Formula	Space group	System	Theory	Remark	Result
ordered AlAs0.8Sb0.2	I-4m2	-0.5% uniaxial strain along [001]	DFT (r2SCAN)	-	average lateral strain 0.164 %
Zr6InGa2N3	C2/m	-	DFT-PBEsol	without LO-TO splitting	top zone-centre optical mode 535 cm^-1
Ra4SbP3H4	R3m	-	DFT-PBEsol	-	E_form -0.61 eV atom⁻¹
ordered Ge0.25Si0.75	P-6m2	-3% biaxial strain in the (0001) plane	SCAN	-	theoretical minimum vertical band gap 1.592 eV